DFT results

Be$_{2}$PN$_{3}$ [Cmc2$_{1}$], at 5 GPa by DFT (PBEsol) (remark: without LO-TO splitting) -> top zone-centre optical mode 1033 1/cm
Pb$_{2}$AlNbO$_{6}$ [Fm$\bar{3}$m] by DFT (r2SCAN) -> average high-frequency dielectric constant 6.122, long-wavelength refractive index n$_{∞}$ averaged over polarisation directions 2.474, signed birefringence (n$_{ε}$ − n$_{ω}$) 0.000
HfZrGe$_{2}$ [R$\bar{3}$m] by DFT (PBEsol) (remark: without LO-TO splitting) -> top zone-centre optical mode 246 1/cm
GaGe$_{2}$SbSe$_{5}$ [P3m1], on the lattice of ScGe2SbSe5 by r2SCAN+rVV10 -> density of electronic states g(E) within roughly 0.2 eV on either side of the Fermi level 0.238 states/eV per atom